Computed values

crystal  space group  method  11 component of the elastic stiffness tensor in Voigt notation [GPa]  12 component of the elastic stiffness tensor in Voigt notation [GPa]  13 component of the elastic stiffness tensor in Voigt notation [GPa]  22 component of the elastic stiffness tensor in Voigt notation [GPa]  23 component of the elastic stiffness tensor in Voigt notation [GPa]  33 component of the elastic stiffness tensor in Voigt notation [GPa]
K2Y4Cu4Se9  C2/m  r²SCAN  79.1  35.1  29.5  110  20.6  93.9